DFT results

aqueous conversion of [WO2(C6H4O2)(OH)(H2O)]⁻ (distorted octahedral, singlet, ligand bound by 2 phenolic O) to [WO2(C6H4O2)(OH)]⁻ (trigonal bipyramidal, singlet, ligand bound by 2 phenolic O), balanced by liquid water; ligand, in any protonation state: catecholate by r2SCAN-D4/SMD//B3LYP-D4 with no outer waters (remark: not checked against measurements) -> standard Gibbs energy change at 25 °C -1.4 kJ/mol
aqueous conversion of [Zn(NH2OH)(OH)(H2O)4]⁺ (octahedral, singlet, ligand bound by 1 amine N, protonated at O on N) to [Zn(NH2OH)(OH)(H2O)3]⁺ (trigonal bipyramidal, singlet, ligand bound by 1 amine N, protonated at O on N), balanced by liquid water; ligand, in any protonation state: hydroxylamine by ωB97M-V/SMD//B3LYP-D4 with no outer waters (remark: not checked against measurements) -> standard Gibbs energy change at 25 °C 6.5 kJ/mol
aqueous conversion of [Ni(C4H4O6)(H2O)5] (octahedral, triplet, ligand bound by 1 carboxyl O, protonated at alcohol O ×2) to [Ni(C4H4O6)(H2O)3] (octahedral, triplet, ligand bound by 1 alcohol OH and 2 carboxyl O, protonated at alcohol O and coordinated alcohol O), balanced by liquid water; ligand, in any protonation state: L-tartrate by r2SCAN-D4/SMD//B3LYP-D4 with no outer waters (remark: not checked against measurements) -> standard Gibbs energy change at 25 °C -2.1 kJ/mol
aqueous conversion of [Sn(HO2)2(OH)2(H2O)2] (octahedral, singlet, ligand bound by 2 O, protonated at O ×2) to [Sn(HO2)2(OH)2(H2O)] (trigonal bipyramidal, singlet, ligand bound by 2 O, protonated at O ×2), balanced by liquid water; ligand, in any protonation state: peroxide by PBE0-D3(BJ)/SMD//B3LYP-D4 with no outer waters (remark: not checked against measurements) -> standard Gibbs energy change at 25 °C 10.0 kJ/mol
the aqueous conversion of [Fe(C2H6O7P2)(H2O)4] (octahedral, quintet, ligand bound by 2 phosphoryl O, protonated at alcohol O and phosphoryl O ×2) to [Fe(C2H6O7P2)(H2O)3] (octahedral, quintet, ligand bound by 1 alcohol OH and 2 phosphoryl O, protonated at coordinated alcohol O and phosphoryl O ×2), balanced by liquid water; ligand, in any protonation state: 1-hydroxyethane-1,1-diphosphonate by r2SCAN-D4/SMD//B3LYP-D4 with no outer waters (remark: not checked against measurements) -> standard Gibbs energy change at 25 °C 8.6 kJ/mol
the aqueous conversion of [Cu(NH3)(OH)(H2O)3]⁺ (square pyramidal, doublet) to [Cu(NH3)(OH)(H2O)4]⁺ (octahedral, doublet), balanced by liquid water by ωB97M-V/SMD//B3LYP-D4 with 12 explicit outer waters and a learned potential's vibrations (remark: not checked against measurements; unsure by about 10 kJ/mol; a structure keeps a stray imaginary mode) -> standard Gibbs energy change at 25 °C 9.0 kJ/mol
aqueous conversion of [In(C6H8N3O2)(H2O)3]²⁺ (octahedral, singlet, ligand bound by 1 amine N, 1 carboxyl O and 1 ring N, protonated at ring N) to [In(C6H10N3O2)(OH)2(H2O)3]²⁺ (octahedral, singlet, ligand bound by 1 carboxyl O, protonated at amine N and ring N ×2), balanced by liquid water; ligand, in any protonation state: L-histidinate by ωB97M-V/SMD//B3LYP-D4 with no outer waters (remark: not checked against measurements) -> standard Gibbs energy change at 25 °C 27.4 kJ/mol
aqueous conversion of [In(C6H12NO4)(H2O)3]²⁺ (capped octahedral, singlet, ligand bound by 2 alcohol OH, 1 amine N and 1 carboxyl O, protonated at coordinated alcohol O ×2) to [In(C6H12NO4)(H2O)4]²⁺ (capped trigonal prismatic, singlet, ligand bound by 1 alcohol OH, 1 amine N and 1 carboxyl O, protonated at alcohol O and coordinated alcohol O), balanced by liquid water; ligand, in any protonation state: bicinate by r2SCAN-D4/SMD//B3LYP-D4 with no outer waters (remark: not checked against measurements) -> standard Gibbs energy change at 25 °C 29.6 kJ/mol
the aqueous conversion of [Zr(C2H4NO2)(OH)3(H2O)] (distorted octahedral, singlet, ligand bound by 1 amine N and 1 carboxyl O) to [Zr(C2H4NO2)(OH)3(H2O)2] (capped octahedral, singlet, ligand bound by 1 amine N and 1 carboxyl O), balanced by liquid water; ligand, in any protonation state: glycinate by LC-ωPBE-D3(BJ)/SMD//B3LYP-D4 with no outer waters (remark: not checked against measurements) -> standard Gibbs energy change at 25 °C 18.8 kJ/mol
aqueous conversion of [Cu(H2NSO3)(H2O)5]⁺ (octahedral, doublet, ligand bound by 1 amide N) to [Cu(H2NSO3)(H2O)4]⁺ (square pyramidal, doublet, ligand bound by 1 amide N), balanced by liquid water; ligand, in any protonation state: sulfamate by PBE0-D3(BJ)/SMD//B3LYP-D4 with no outer waters (remark: not checked against measurements) -> standard Gibbs energy change at 25 °C 2.8 kJ/mol
aqueous conversion of [Ru(C6H6NO6)(H2O)2] (octahedral, doublet, ligand bound by 1 amine N and 3 carboxyl O) to [Ru(C6H6NO6)(H2O)3] (octahedral, doublet, ligand bound by 1 amine N and 2 carboxyl O), balanced by liquid water; ligand, in any protonation state: nitrilotriacetate by LC-ωPBE-D3(BJ)/SMD//B3LYP-D4 with no outer waters (remark: not checked against measurements) -> standard Gibbs energy change at 25 °C 37.5 kJ/mol
aqueous conversion of [Zn(SO3)(H2O)5] (octahedral, singlet, ligand bound by 1 O) to [Zn(SO3)(H2O)3] (square pyramidal, singlet, ligand bound by 2 O), balanced by liquid water; ligand, in any protonation state: sulfite by ωB97M-V/SMD//B3LYP-D4 with no outer waters (remark: not checked against measurements) -> standard Gibbs energy change at 25 °C 4.2 kJ/mol